We ran PET-OMAD-S (machine-learned potential) on CBr<sub>2</sub>Se<sub>4</sub> [Pna2<sub>1</sub>] (remark: doubtful: it includes the strain energy of another functional's geometry) and found that its ΔH<sub>f</sub> is 0.11 eV per atom. When Hf<sub>3</sub>Fe<sub>4</sub>Al [R-3m] is calculated with PET-OMat-S (machine-learned potential), the ΔH<sub>f</sub> is -0.35 eV per atom.